Computed values

r2SCAN meta-GGA run on YCo2B6 (No. 71) finished: minimum B–B interatomic distance = 1.70 Å, closest Co–B contact distance = 2.02 Å, closest Y–B contact distance = 2.69 Å